DFT results

crystal  symmetry  case  method  workfunction [eV]
Hf5Sb3  P63/mcm  (11-20) surface  r2SCAN meta-GGA  4.32
ZrMoAl₆  P4/mmm  (101) face  r2SCAN+rVV10  4.31
PrIn2Sn  P4/mmm  (221) surface  r2SCAN meta-GGA  3.76
V₆GaSn  Pm3̄  (201) face  r2SCAN meta-GGA  4.02
ordered Hf₀.₂Zr₀.₈N  I4/m  (310) face  r2SCAN meta-GGA  2.15
HoNiSi₂  Cmcm  (131) face, no spin  r2SCAN meta-GGA  4.10
TiRu₇O₁₆  Immm  (010) face  r2SCAN meta-GGA  5.69
Nb₂IrTe₆  P3̄1m  (0001) face  r2SCAN+rVV10  4.66
Mn₂Co₃Al  P3̄m1  (011̄2) face  r2SCAN meta-GGA  4.61
Zr₅RuSb₃  P6₃/mcm  (101̄0) face  r2SCAN meta-GGA  3.93
Sc₃SbTe₂  Immm  (010) face  r2SCAN+rVV10  3.46
Mg₂NiGe₂  C2/m  (201̄) face, no spin  r2SCAN meta-GGA  3.59
WGe₂ (tungsten digermanide)  I4/mmm  (110) face  r2SCAN meta-GGA  4.31
NiCdBi  F-43m  (100) surface, no spin  RPBE  3.99
Ti3S  Cmcm  (130) surface  r2SCAN meta-GGA  3.82
ordered UGa₀.₅Al₁.₅  R3̄m  (022̄1) face  r2SCAN meta-GGA  3.73
AuSi  Pnma  (100) face  r2SCAN+rVV10  4.98
Zr₂Zn₃Ga  R3̄m  (112̄0) face  r2SCAN meta-GGA  4.17
cubic perovskite SrFeO3  Pm-3m  (210) surface  r2SCAN meta-GGA  4.15
CrB-type ZrAl  Cmcm  (021) face  r2SCAN meta-GGA  4.46
Co5Pt4  I4/mmm  (301) surface  r2SCAN meta-GGA  5.09
Co₃Al₃Si₄  Im3̄m  (211) face, no spin  r2SCAN meta-GGA  4.54
Mn4N3  I4/mmm  (100) surface  r2SCAN meta-GGA  3.51
Hf₂GeP  P6₃/mmc  (213̄0) face  r2SCAN meta-GGA  4.12